Simulation summary

Formula	Space group	Case	Method	Result
Ti3Pb	P63/mmc	-	r²SCAN	E_f -0.12 eV per atom
GaCa4LiAs4(010)	Cm	8.5 Å film	PBE	ionization potential (IP) 3.82 eV